At the DFT-HSE06 level, a H–Au defect pair (Hᵢ–Au_{Si}) in c-Si (charge 0, spin 1, about Cs symmetry, nucleus: Si with 4 Si at 2.36 Å, 5.97 Å from the atom with the most spin, mean of 2 alike) (remark: the ground state is unsure) shows a net spin on the atom (in its Voronoi cell) of 0.034 electrons, a net s spin on the atom (in its PAW sphere) of 0.003 electrons, a net p spin on the atom (in its PAW sphere) of 0.014 electrons and a net d spin on the atom (in its PAW sphere) of 0.001 electrons.
At the DD-PBE0 on HSE06 geometries level, a H–vacancy defect pair (Hᵢ–V_{O}) in hexagonal La₂O₃ (charge -2, spin 3/2, on the O site with 4 La at a mean 2.39 Å, about C3v symmetry, nucleus: La with 7 O at 2.35 to 2.86 Å and 1 H at 2.44 Å, 6.07 Å from the atom with the most spin) (remark: the ground state is unsure) shows a net spin on the atom (in its Voronoi cell) of 0.017 electrons.
At the r2SCAN on HSE06 geometries level, F on O's site next to a vacancy of O in monoclinic HfO2 (space group P21/c) (charge 0, spin 1/2, on the O site with 4 Hf at a mean 2.20 Å and the O site with 3 Hf at a mean 2.08 Å, about C1 symmetry, nucleus: Hf with 7 O at 2.04 to 2.27 Å, 3.57 Å from the atom with the most spin) shows a net spin on the atom (in its Voronoi cell) of 0.009 electrons.
At the PBEsol on HSE06 geometries level, interstitial Fe in α-quartz SiO2 (space group P3221) (charge +1, spin 3/2, about C2 symmetry, nucleus: Fe with 4 O at 2.11 Å, part of the defect and with the most spin) shows a net spin on the atom (in its Voronoi cell) of 2.874 electrons.
At the DD-PBE0 on HSE06 geometries level, a N monovacancy (V_{N}) in beta-Si₃N₄ (space group P6₃/m, No. 176) (charge +2, spin 1/2, on the N site with 3 Si at a mean 1.73 Å, about Cs symmetry, nucleus: Si with 3 N at 1.68 Å, 3.49 Å from the atom with the most spin) (remark: this charge is never the stable one) shows a net spin on the atom (in its Voronoi cell) of 0.206 electrons.
At the DFT-HSE06 level, a P–N defect pair (P_{C}–N_{C}) in 4H-SiC (4H polytype, charge +1, spin 1/2, on the hexagonal site of C and the hexagonal site of C, about C1 symmetry, nucleus: Si with 3 C at 1.87 to 1.89 Å and 1 N at 1.90 Å, 2.74 Å from the atom with the most spin) (remark: sensitive to the k-mesh) shows a net spin on the atom (in its Voronoi cell) of 0.089 electrons, a net p spin on the atom (in its PAW sphere) of 0.013 electrons and a net d spin on the atom (in its PAW sphere) of 0.015 electrons.
According to DD-PBE0 on HSE06 geometries, an interstitial B atom (Bᵢ) in zinc-blende SiGe (an ordered alloy, charge 0, spin 1/2, about Cs symmetry, nucleus: Si with 4 Ge at 2.37 to 2.40 Å, 5.5 Å from the atom with the most spin, mean of 2 alike) (remark: this charge is never the stable one) has a net spin on the atom (in its Voronoi cell) of 0.014 electrons.
According to PBEsol on HSE06 geometries, a Si monovacancy (V_{Si}) in hafnon (HfSiO₄) (charge 0, spin 1, about C1 symmetry, nucleus: Si with 4 O at 1.62 to 1.64 Å, 3.08 Å from the atom with the most spin) (remark: a lower, rearranged state exists; the state is in doubt) has a net spin on the atom (in its Voronoi cell) of 0.000 electrons.
At the DD-PBE0 on HSE06 geometries level, an oxygen divacancy (V_{O}–V_{O}) in HfZrO₄ (space group Pc, No. 7) (polar orthorhombic phase, Hf and Zr in alternate (001) planes, charge -1, spin 1/2, on the O site with 2 Hf and 2 Zr at a mean 2.19 Å and the O site with 2 Hf and 2 Zr at a mean 2.19 Å, about C1 symmetry, nucleus: Zr with 6 O at 2.07 to 2.24 Å, 3.4 Å from the atom with the most spin) (remark: this charge is never the stable one) shows a net spin on the atom (in its Voronoi cell) of 0.064 electrons.
At the DD-PBE0 on HSE06 geometries level, a vacancy–C defect pair (V_{N}–C_{N}) in Si₂N₂O (space group Cmc2₁, No. 36) (charge -1, spin 1/2, about C1 symmetry, nucleus: Si with 1 O at 1.64 Å and 2 N at 1.72 to 1.75 Å, with the most spin) shows a net spin on the atom (in its Voronoi cell) of 0.421 electrons.